DFT results

BN (F-43m), C on N's site next to Mg on B's site, charge 0, C3v symmetry, atom: the defect's C, with 3 B and 1 Mg as neighbours by RPBE at r²SCAN's lattice -> highest local vibrational mode (LVM) frequency with only this atom allowed to move 938 cm-1
3C-SiC, carbon-site oxygen paired with silicon-site phosphorus, 3C polytype, charge +1, C3v symmetry, atom: the defect's O, with 3 Si as neighbours by RPBE at r²SCAN's lattice -> highest local vibrational mode (LVM) frequency with only this atom allowed to move 502 cm-1
ferroelectric orthorhombic HfO2, oxygen-site carbon paired with hafnium-site silicon, charge +2, at a 4-fold site of O, C1 symmetry, atom: the defect's C, with 2 O, 1 Si and 2 Hf as neighbours by r²SCAN (remark: the structure may be metastable in r2SCAN) -> highest local vibrational mode (LVM) frequency with only this atom allowed to move 838 cm-1, Einstein wavenumber along the intermediate principal axis (all other atoms fixed) 667 cm-1, Einstein-oscillator wavenumber ν̃_E for one atom vibrating along its axis of smallest force constant in an otherwise rigid lattice 474 cm-1
diamond (C), substitutional boron atom paired with a substitutional germanium atom, charge 0, C3v symmetry, atom: the defect's B, with 3 C and 1 Ge as neighbours by PBEsol at r²SCAN's lattice -> highest local vibrational mode (LVM) frequency with only this atom allowed to move 1018 cm-1
Si, magnesium interstitial, charge +1, Td symmetry, atom: the defect's Mg, with 10 Si as neighbours by PBEsol at r²SCAN's lattice (remark: may depend on the cell's size and k-points) -> highest local vibrational mode (LVM) frequency with only this atom allowed to move 310 cm-1